With r2SCAN+rVV10, we obtain for amorphous Si63Mg37 oxynitride with 30% N (remark: a learned potential made the glass) a phonon heat capacity Cv(100 K) in the harmonic approximation of 0.245 J g⁻¹ K⁻¹, a phonon heat capacity Cv(150 K) in the harmonic approximation of 0.414 J g⁻¹ K⁻¹, a phonon heat capacity Cv(200 K) in the harmonic approximation of 0.558 J g⁻¹ K⁻¹, a phonon heat capacity Cv(250 K) in the harmonic approximation of 0.677 J g⁻¹ K⁻¹, a phonon heat capacity Cv(300 K) in the harmonic approximation of 0.773 J g⁻¹ K⁻¹ and a phonon heat capacity Cv(400 K) in the harmonic approximation of 0.914 J g⁻¹ K⁻¹. With r2SCAN with HSE06's shift, we obtain for glassy Sn–In–Ge–O (18.9 at.% Sn, 10.2 at.% In, 6 at.% Ge and 65 at.% O) (remark: a learned potential made the glass) an index of refraction at 633 nm of 2.041. With r²SCAN, we obtain for Al vacancy in amorphous LaAlO3 (mean over sites) (remark: the same calculation in HSE06 failed its lab check; a learned potential made the glass) a (−/2−) thermodynamic transition level above the valence band edge of 1.44 eV, a (2−/3−) thermodynamic transition level above the valence band edge of 0.78 eV and a (−/3−) thermodynamic transition level above the valence band edge of 1.11 eV. With r²SCAN, we obtain for glassy Al2HfO5 (remark: a learned potential made the glass) a low-frequency dielectric constant of 13.41 and an electronic dielectric constant ε∞ of 3.41. Calculations on glassy Hf–Zr–Sc–O–N (33 at.% Hf, 3.5 at.% Zr, 2.3 at.% Sc, 30.6 at.% O and 30.6 at.% N) with r2SCAN+rVV10 (remark: a learned potential made the glass) yield a specific mass of 9.42 g/cm3. Calculations on melt-quenched amorphous ZrCa (atomic ratio Zr:Ca = 54:46) with r²SCAN (remark: a learned potential made the glass; the alloy has partly unmixed) yield a phonon heat capacity Cv(500 K) in the harmonic approximation of 0.364 J g⁻¹ K⁻¹ and a phonon heat capacity Cv(600 K) in the harmonic approximation of 0.365 J g⁻¹ K⁻¹. Calculations on In on Si's site in amorphous Si2N2O with HSE (remark: this method failed its lab check in oxides; a learned potential made the glass; the carrier often lies away from the defect) yield a standard deviation of the (-1/-2) charge transition level above the VBM across sites of 0.69 eV. With r2SCAN+rVV10, we obtain for glassy GeSbSe (atomic ratio Ge:Sb:Se = 14:23:63) (remark: a learned potential made the glass) a phonon heat capacity Cv(500 K) in the harmonic approximation of 0.279 J g⁻¹ K⁻¹ and a phonon heat capacity Cv(600 K) in the harmonic approximation of 0.280 J g⁻¹ K⁻¹.